crystal	space group	system	method	remark	result
Zn3CoN	#123	+2% strain along the [001] axis, no transverse cell relaxation	GGA-PBEsol	-	density of states within about 0.2 eV of the Fermi level 0.384 states/eV per atom; spin polarisation near the Fermi level -5.48 %; largest spin moment on one atom 0.607 μB; energy relative to the unstrained cell 4.886 meV/atom; uniaxial stress, positive in tension 6.125 GPa
Cr2RhAu5	#139	-	PET-OMat-S (machine-learned potential)	-	elastic constant C44 57.21 GPa; Poisson's ratio (Hill average) 0.366; longitudinal speed of sound in a polycrystal 3.398 km/s; transverse speed of sound in a polycrystal 1.562 km/s; elastic Debye temperature 205.1 K
BePb2SSe2	#164	-	TM	-	computed band gap 0.00 eV
Ba2N2H	#15	-	HISS	doubtful: the k-mesh, or the interpolation on it, may be too coarse	density of states within about 0.2 eV of the Fermi level 0.133 states/eV per atom
Sr2Ca2Ru4SiGe3	#107	+0.8% equibiaxial strain in (001)	MACE-MPA-0 (machine-learned potential)	-	lowest optical phonon at the zone centre (negative if imaginary) 88.32 cm⁻¹
HfNbV4	#216	-	HSE	-	density of states within about 0.2 eV of the Fermi level 1.566 states/eV per atom
Cd2HgSnS4	#25	-	PBEsol+D3(BJ)+U	-	hole mass (harmonic mean over directions) 1.248 m_e
Sn2SiGe2	#160	external pressure of 6 GPa	r²SCAN	-	lowest optical phonon at the zone centre (negative if imaginary) 26.21 cm⁻¹